Simulation summary

Within HSE06 on r²SCAN geometries, Al-site Mn in the core of the 90° Al-core Shockley partial in AlAs in F-43m, cubic (Burgers vector 1/6⟨112⟩, line along ⟨110⟩, glide plane (111), core structure: glide set, with the double-period reconstruction, one defect per 16.1 Å of line) (remark: not checked against measurements) is found to have a most stable charge state (at the core, Fermi level at mid-gap) of 1 e, a most stable charge state (in the bulk, Fermi level at mid-gap) of -1 e, a transition level above the bulk valence band (+1/0, in the bulk) of 0.03 eV and a transition level above the bulk valence band (0/-1, in the bulk) of 0.34 eV.
Within DD-PBE0 on r²SCAN geometries, an interstitial Ge in 42% H a-SiC:H (Fermi level at mid-gap) (remark: not checked against measurements; the glass is a bond-switching model; no lower charge was tried) is found to have a most stable charge state of 0.00 e.
Within HSE06 on r²SCAN geometries, silver replacing germanium at the Shockley partial of 90° character in Ge in Fd-3m, cubic (Burgers vector 1/6⟨112⟩, line along ⟨110⟩, glide plane (111), core structure: glide set, with the double-period reconstruction, one defect per 16.1 Å of line) (remark: not checked against measurements; an electronic state is unsure) is found to have a most stable charge state (at the core, Fermi level at mid-gap) of -1 e, a most stable charge state (in the bulk, Fermi level at mid-gap) of -1 e, a transition level above the bulk valence band (+1/0, in the bulk) of 0.10 eV, a transition level above the bulk valence band (0/-1, in the bulk) of 0.21 eV, a transition level above the bulk valence band (-1/-2, in the bulk) of 0.53 eV and a transition level above the bulk valence band (-2/-3, in the bulk) of 0.71 eV.
Within HSE06 on r²SCAN geometries, Mn on Ga's site at the As core of the perfect 60° dislocation in GaAs in F-43m (Burgers vector 1/2⟨110⟩, line along ⟨110⟩, glide plane (111), core structure: glide set, with a 5/7 ring and a single period, one defect per 16.0 Å of line) (remark: not checked against measurements) is found to have a most stable charge state (at the core, Fermi level at mid-gap) of -1 e, a most stable charge state (in the bulk, Fermi level at mid-gap) of -1 e and a transition level above the bulk valence band (0/-1, in the bulk) of 0.09 eV.